(101) surface of α-cristobalite SiO2 with 4.9 Q³ silanols/nm², band of the Si-O stretch of O bonded to Hf and Si (mixed with the Hf-O stretch of O bonded to Hf and Si; one mode per cell) at the reacting site after the step O-Hf(OMe)3* + H2O → O-Hf(OH)(OMe)2* + MeOH (earlier: Hf(OMe)4 monomer binds at O-H and loses OMe as MeOH), 1.6 nm² surface cell by DFT (PBEsol) (remark: not checked against measurements; the product may have lower forms) -> integrated IR absorption intensity per cell, polarised along the surface normal 380 km/mol